DFT results

We ran a fit to the RPA's screening (on r²SCAN's bands) on K4BeBi2 (space group R-3m) and found that its inverse range of the screening is 1.00 Å⁻¹.